Simulation summary

r2SCAN meta-GGA predicts that Sc3ZrRh (C2/m) has a Sc-3d N(E_F) per eV per Sc atom of 0.81, a Zr-4d N(E_F) per eV per Zr atom of 1.33 and a Rh-4d N(E_F) per eV per Rh atom of 0.25.
r²SCAN+rVV10 gives Sr3La2YTe6 (C2/m) a Sr-4d N(E_F) per eV per Sr atom of 0.33, a La-5d N(E_F) per eV per La atom of 1.20, a La-4f N(E_F) per eV per La atom of 0.16, an Y-4d N(E_F) per eV per Y atom of 0.98, a Te-5s N(E_F) per eV per Te atom of 0.003 and a Te-5p N(E_F) per eV per Te atom of 0.063.
r2SCAN meta-GGA gives PuCu2Si2 (I4/mmm) a Pu-6d N(E_F) per eV per Pu atom of 0.21, a Pu-5f N(E_F) per eV per Pu atom of 0.96, a Cu-3d N(E_F) per eV per Cu atom of 0.060 and a Si-3p N(E_F) per eV per Si atom of 0.14.
r2SCAN meta-GGA gives La5Rh3 (P-1) a La-5d N(E_F) per eV per La atom of 0.77, a La-4f N(E_F) per eV per La atom of 0.069 and a Rh-4d N(E_F) per eV per Rh atom of 0.17.